Rh5VSc2B2 (space group P4/mbm), neutral vacant Rh site (4-fold site), 40-atom cell; HSE06; D(E) averaged from about 0.4 eV below to about 0.4 eV above E_F: 0.237 states/eV per atom; spin polarisation near the Fermi level: 23.13 %; net spin magnetisation per cell: 7.049 μB; maximum site-projected spin moment: 1.503 μB